DFT results

Compound	Symmetry	Theory	Remark	Pugh's ductility index (B/G)	Longitudinal speed of sound [km/s]	Shear wave velocity [km/s]	Average speed of sound [km/s]	Debye characteristic temperature [K]	κL,min [W/mK]
PtIrZr4	P4/mcc	r2SCAN	metallic, and in good metals electrons carry most of the heat	4.50	4.24	1.75	1.98	217	0.58
AlSb2Te2BrCl4	C2/c	r2SCAN+rVV10	-	1.87	3.03	1.70	1.89	183	0.38